Computed values

Q: What does r2SCAN+rVV10 give for the reaction Ru(EtCp)(dmpd) → Ru(EtCp)* + dmpd* (Ru(EtCp)(dmpd) = (2,4-dimethylpentadienyl)(ethylcyclopentadienyl)ruthenium) on bare Cu(111) (0.88 nm² cell) (remark: not checked against measurements)?
A: The reaction energy (from the separated reactants to the adsorbed products, with the surface annealed) is -0.26 eV.

Task: estimate the rev-vdW-DF2 result for the orthorhombic Ni2Si(011) surface in Pnma (outer planes as cut: Si2/Si2/Ni2/Ni2 at depths of 0.0/0.9/1.1/1.9 Å, axes: 5.0 × 3.7 × 7.0 Å) (remark: not checked against measurements).
Answer: surface energy (at mid-range chemical potentials) 2.4 J/m², surface energy (Si-poor limit) 2.7 J/m² and surface energy (Si-rich limit) 2.0 J/m²

Task: estimate the ωB97M(2)//PBE0-D3(BJ) result for the gas-phase reaction Rh(hfac)3 → Rh(hfac)2 + hfac (hfac: hexafluoroacetylacetonato) (remark: not checked against measurements).
Answer: bond dissociation enthalpy at 298 K 327.2 kJ/mol

Q: What does r2SCAN-D4//ωB97X-D3(BJ) give for the process SiH3Cl(g) + e⁻ → SiH2Cl(g) + H⁺(g) + 2e⁻ (remark: not checked against measurements)?
A: The thermochemical threshold energy at 0 K is 17.30 eV.

Q: What does PBE0-D3(BJ)//ωB97X-D3(BJ) give for the gas-phase dissociative electron attachment e⁻ + WF6(NMe3) → WF5(NMe3)⁻ + F (remark: not checked against measurements)?
A: The thermochemical threshold energy at 0 K is 2.13 eV.

Task: estimate the ωB97M-V/SMD//B3LYP-D4 with no outer waters result for the aqueous conversion of [SiO(C2H5O2)(OH)2]⁻ (tetrahedral, singlet, ligand bound by 1 alcohol O, protonated at alcohol O) to [Si(C2H5O2)(OH)4]⁻ (trigonal bipyramidal, singlet, ligand bound by 1 alcohol O, protonated at alcohol O) (balanced by liquid water; ligand, in any protonation state: ethylene glycol) (remark: not checked against measurements).
Answer: standard Gibbs energy change at 25 °C 21.8 kJ/mol

Task: estimate the DFT (r2SCAN) result for an O atom (neighbours Zn at 1.93 Å (which has 5 O), Zn at 1.94 Å (3 O), Zn at 2.03 Å (5 O), In at 2.17 Å (6 O); 3.0 Å from the defect) at an O vacancy holding one H (charge -1; as H on metal; the missing O was bonded to 4 Zn; nearest metals Zn at 1.8 Å, Zn at 1.9 Å, Zn at 2.4 Å, Zn at 2.6 Å and Zn at 3.2 Å) in amorphous In-Zn mixed oxide with a molar In-to-Zn ratio of 1:5 (remark: not checked against measurements; a learned potential made the glass; it may ionize in a larger cell; metals trap two of the electrons, and in HSE06 such forms are almost never as stable as charge +1; without the cell's charged background, about 0.2 eV higher per unit of positive charge; with the core hole its sign may differ).
Answer: initial-state O 1s binding-energy shift (relative to its element's mean in the defect-free film) -0.51 eV and initial-state O 1s binding-energy shift (relative to the same atom without the defect) -0.53 eV

Task: estimate the r2SCAN+rVV10 result for an isolated O adatom on the bare TiN(100) surface (remark: not checked against measurements; the program warned about an electronic state).
Answer: adsorption energy from the free atom (negative if bound) -6.107 eV

Q: What does scalar-relativistic r2SCAN give for an isolated neutral Cl–Cs atom pair (lowest electronic state found, classical scattering by the repulsive part of the potential, by centre-of-mass energy) (remark: not checked against measurements)?
A: The momentum-transfer cross section (at 100 eV) is 4.97 Å², the momentum-transfer cross section (at 300 eV) is 2.91 Å², the momentum-transfer cross section (at 1000 eV) is 1.41 Å² and the momentum-transfer cross section (at 3000 eV) is 0.679 Å².

Task: estimate the DFT (PBEsol) result for antipolar orthorhombic (Pbca) Hf0.5Zr0.5O2 with V on 12.5% of the cation sites and N on 6.25% of the anion sites (stress-free, one quasi-random Hf14Zr14V4O60N4 cell) (remark: not checked against measurements).
Answer: energy relative to the polar Pca21 phase 17.2 meV per formula unit

Q: What does rev-vdW-DF2 give for S in place of one W atom in the top plane of the W(110) surface (S relaxes off the site) (remark: metastable, as the impurity lies lower away from the site)?
A: The height of S above the clean surface's top atoms is 1.23 Å, the displacement of S from the lattice site is 1.72 Å, the distance from S to the nearest W is 2.40 Å, the Bader charge of S is -0.84 e and the largest displacement of a host atom is 0.10 Å.

Task: estimate the r2SCAN on r2SCAN+rVV10 geometries result for a surface O atom (bonded to 2 Hf, and to Zr of the adsorbate; 0.6 Å below the adsorbate-free surface's top heavy atom) beside the adsorbed product of the step O-H* + ZrCl4 → O-ZrCl3* + HCl on monoclinic HfO2(-111) hydroxylated to 2.3 bridged and 2.3 terminal OH groups/nm² (coverage 0.76 per nm²) (remark: the product may have lower forms).
Answer: Bader charge of O (ground state) -1.27 e and Bader charge of O (with the core hole, counting its charge) -0.79 e